Calculated properties

* low cristobalite (SiO₂): rigid-ion Morse (force field) bulk modulus B0 17 GPa [experiment: bulk modulus 11.5 GPa (α-cristobalite (cristobalite I))]
* InGa4N4Sb in R3m: MACE-MPA-0 (machine-learned potential) bulk modulus B0 52 GPa